Simulation summary

harmonic transition-state theory on optB88-vdW//rev-vdW-DF2 gives the reaction Zr(CH3CH(CH2)CH3)CpCl2* → Zr(CH3C(CH2)CH3)CpCl2* + H* on Al-terminated D023-ZrAl3(110) (remark: the same calculation in rev-vdW-DF2 missed its lab check on barriers; a bond is so stretched that an adsorbate may be little more than its pieces; the barrier may be too low, as DFT didn't follow the whole path) a log10 of the reverse rate constant in s⁻¹ at 300 °C, per site at unit coverages of 11.1. harmonic transition-state theory on rev-vdW-DF2 gives the step HI* + F* → HF* + I* on Ru(0001) with a preadsorbed F coverage of 11.8 nm⁻² (1.02 nm² cell) (remark: this method missed its lab check on clean surfaces' barriers; an adsorbed state may be short-lived; the barrier may be far too high, as the top wasn't joined to the reactant; a lower path, on which other bonds change too, may exist; no saddle, as the path falls straight to the products) a log10 of the reverse rate constant in s⁻¹ at 300 °C, per site at unit coverages of -7.3. harmonic transition-state theory on optB88-vdW//rev-vdW-DF2 predicts that the reaction Pt(CH3)(Cp)* → Pt(Cp)* + CH3* on Pt(111) (remark: the same calculation in rev-vdW-DF2 missed its lab check on barriers) has a log10 of the reverse rate constant in s⁻¹ at 300 °C, per site at unit coverages of 5.1. harmonic transition-state theory on optB88-vdW//rev-vdW-DF2 gives the reaction H2O2* → 2 OH* on Mo(110) precovered with 2.3 (EtCp) per nm² (1.75 nm² cell) (remark: the same calculation in rev-vdW-DF2 missed its lab check on clean surfaces' barriers; no saddle, as the path falls straight to the products) a log10 of the reverse rate constant in s⁻¹ at 300 °C, per site at unit coverages of -32.5. harmonic transition-state theory on RPBE//rev-vdW-DF2 gives the reaction Ir(cod)(Cp)* + H* → Ir(cod)* + CpH* on Ir(211) (cod: 1,5-cyclooctadiene) (remark: the saddle is only one stage's, and another may be higher; the barrier may be far too high, as the path may not begin at the reactant's lowest pose; DFT didn't follow the whole path) a log10 of the reverse rate constant in s⁻¹ at 300 °C, per site at unit coverages of -26.5. harmonic transition-state theory on r²SCAN+rVV10//rev-vdW-DF2 gives SiBr2Cl2* → SiBr2Cl* + Cl* on the Sc/Si-terminated ScSi(010) surface (lattice constants c < a < b) (remark: the same calculation in rev-vdW-DF2 missed its lab check on barriers; it probably has a faster way to split; only an estimate, as no saddle converged; a reactant or product has no intact minimum) a log10 of the reverse rate constant in s⁻¹ at 300 °C, per site at unit coverages of -23.1. harmonic transition-state theory on rev-vdW-DF2 gives the reaction IrCp(CO)2* → Ir(cyclo[CCHCHCHCH])(CO)2* + H* on Al/Ir-terminated IrAl(110) (remark: this method missed its lab check on barriers; an adsorbate's ring lies on the surface, and has nearly left its metal) a log10 of the reverse rate constant in s⁻¹ at 300 °C, per site at unit coverages of 3.2. harmonic transition-state theory on r²SCAN+rVV10//rev-vdW-DF2 predicts that the reaction CH* → C* + H* on Si-terminated HfSi(210) (axes b < c < a) (remark: the same calculation in rev-vdW-DF2 missed its lab check on barriers; the surface itself rearranges) has a log10 of the reverse rate constant in s⁻¹ at 300 °C, per site at unit coverages of 5.5. harmonic transition-state theory on rev-vdW-DF2 predicts that the reaction Si3H8* → SiH3SiH2SiH2* + H* on Si-terminated MnP-type RhSi(011) (axes b < a < c) precovered with 4.4 CH2CHCH2 per nm² (1.58 nm² cell) (remark: this method missed its lab check on clean surfaces' barriers; a bond is so stretched that an adsorbate may be little more than its pieces; the layer rearranges into a higher form than its reference, and a lower one may exist) has a log10 of the reverse rate constant in s⁻¹ at 300 °C, per site at unit coverages of -11.2. harmonic transition-state theory on RPBE//rev-vdW-DF2 gives dissociation of adsorbed cyclo[CH(CH3)CH2CH2CH2CH2] into cyclo[C(CH3)CH2CH2CH2CH2]* and H* on Rh(100) a log10 of the reverse rate constant in s⁻¹ at 300 °C, per site at unit coverages of 8.2 and a log10 of the reactive uptake coefficient per gas-surface collision at T = 300 °C of -14.8. harmonic transition-state theory on r²SCAN+rVV10//rev-vdW-DF2 gives Si3H8* dissociation into SiH3SiHSiH3* and H* on Si-terminated Mo3Si(110) with 5.9 preadsorbed I atoms per nm² (1.35 nm² cell) (remark: the same calculation in rev-vdW-DF2 missed its lab check on clean surfaces' barriers; an adsorbate has partly split; the layer rearranges into a higher form than its reference, and a lower one may exist) a log10 of the reverse rate constant in s⁻¹ at 300 °C, per site at unit coverages of 10.5. harmonic transition-state theory on RPBE//rev-vdW-DF2 predicts that the surface reaction SiClI2_ads → SiClI_ads + I_ads on tetragonal MoSi2(110) terminated by both Mo and Si atoms (remark: further bonds break past the saddle) has a log10 of the reverse rate constant in s⁻¹ at 300 °C, per site at unit coverages of 11.5. harmonic transition-state theory on r²SCAN+rVV10//rev-vdW-DF2 gives the reaction TiCp2* + H* → Ti(Cp)* + CpH* on Si/Ti-terminated C54-TiSi2(131) (axes a < b < c) (remark: the same calculation in rev-vdW-DF2 missed its lab check on barriers; only an estimate, as no saddle converged) a log10 of the reverse rate constant in s⁻¹ at 300 °C, per site at unit coverages of 1.0. harmonic transition-state theory on RPBE//rev-vdW-DF2 predicts that CCN* → CN* + C* on Al/Co-terminated CoAl(110) has a log10 of the reverse rate constant in s⁻¹ at 300 °C, per site at unit coverages of -0.4. harmonic transition-state theory on optB88-vdW//rev-vdW-DF2 predicts that the reaction Si3H8* → SiH3SiH2* + SiH3* on Si-terminated CoSi2(111) precovered with 3.6 CO per nm² (1.12 nm² cell) (remark: the same calculation in rev-vdW-DF2 missed its lab check on clean surfaces' barriers; an adsorbed state may be short-lived) has a log10 of the reverse rate constant in s⁻¹ at 300 °C, per site at unit coverages of -1.9. harmonic transition-state theory on rev-vdW-DF2 gives bond scission in Al(CH3)3* to give Al(CH3)2* and CH3* on Al-terminated RuAl(100) with a pre-existing Ru adlayer of 22.3 atoms per nm² (1.07 nm² cell) (remark: this method missed its lab check on clean surfaces' barriers; the program warned about an electronic state; an adsorbed state may be short-lived; the surface itself rearranges; the layer rearranges into a lower form than its reference; the layer has a lower arrangement that the search missed; the layer is metastable; no saddle was found on the path) a log10 of the reverse rate constant in s⁻¹ at 300 °C, per site at unit coverages of 7.7. harmonic transition-state theory on rev-vdW-DF2 gives the reaction Hf(CH3)2Cp2* + H* → Hf(CH3)2(Cp)* + CpH* on Hf/N-terminated HfN(100) (remark: this method missed its lab check on barriers; the saddle is only one stage's, and another may be higher; DFT didn't follow the whole path) a log10 of the reverse rate constant in s⁻¹ at 300 °C, per site at unit coverages of -8.4. harmonic transition-state theory on optB88-vdW//rev-vdW-DF2 gives the dissociation step *Co(CO)2 → *Co(CO) + *CO on the (0001) facet of Co (remark: the same calculation in rev-vdW-DF2 missed its lab check on barriers; a ligand is bound by another atom than usual) a log10 of the reverse rate constant in s⁻¹ at 300 °C, per site at unit coverages of 11.6. harmonic transition-state theory on r²SCAN+rVV10//rev-vdW-DF2 predicts that the reaction Si3H8* → SiH3SiHSiH3* + H* on Ni/Si-terminated NiSi(111) precovered with 1.9 acac per nm² (1.54 nm² cell, acac: acetylacetonate) (remark: the same calculation in rev-vdW-DF2 missed its lab check on clean surfaces' barriers) has a log10 of the reverse rate constant in s⁻¹ at 300 °C, per site at unit coverages of 1.8. harmonic transition-state theory on rev-vdW-DF2 predicts that the reaction Ni(tmeda)(CH3)Cl* → Ni(tmeda)Cl* + CH3* on Al-terminated Ni2Al3(10-11) (tmeda: tetramethylethylenediamine) (remark: this method missed its lab check on barriers) has a log10 of the reverse rate constant in s⁻¹ at 300 °C, per site at unit coverages of 2.6. harmonic transition-state theory on RPBE//rev-vdW-DF2 predicts that cleavage of Si3H8* into SiH3SiHSiH3* + H* on a tetragonal WSi2(112) slab terminated by Si and pre-covered by 4.0 N(CH3)2 per nm² (1.24 nm² cell) has a log10 of the reverse rate constant in s⁻¹ at 300 °C, per site at unit coverages of 0.8 and a log10 of the reactive sticking probability at 300 °C, assuming no blocking by the layer of -28.4. harmonic transition-state theory on rev-vdW-DF2 gives the reaction CH3N* → CH3* + N* on Si/Ti-terminated Ti5Si3(0001) (remark: this method missed its lab check on barriers; the program warned about an electronic state; an adsorbed atom has sunk below the surface) a log10 of the reverse rate constant in s⁻¹ at 300 °C, per site at unit coverages of -23.4. harmonic transition-state theory on r²SCAN+rVV10//rev-vdW-DF2 gives the reaction dmap* → CH3N(CH3)CH2C(CH3)O* + H* on Al/Ni-terminated NiAl(110) precovered with 6.4 O per nm² (0.94 nm² cell, dmap: 1-dimethylamino-2-propoxide) (remark: the same calculation in rev-vdW-DF2 missed its lab check on clean surfaces' barriers; the surface itself rearranges; the layer rearranges into a higher form than its reference, and a lower one may exist; the barrier may be too high, as the path starts above the reactants' lowest state; the search may have missed a lower arrangement of the layer) a log10 of the reverse rate constant in s⁻¹ at 300 °C, per site at unit coverages of 7.1. harmonic transition-state theory on optB88-vdW//rev-vdW-DF2 gives the reaction SiH2I2* → SiH2I* + I* on Co/Si-terminated CoSi(100) precovered with 1.9 (Cp) per nm² (1.56 nm² cell) (remark: the same calculation in rev-vdW-DF2 missed its lab check on clean surfaces' barriers; the barrier may be too high, as the path starts above the reactants' lowest state) a log10 of the reverse rate constant in s⁻¹ at 300 °C, per site at unit coverages of 3.2 and a log10 of the reactive sticking probability at 300 °C, assuming no blocking by the layer of 0.0.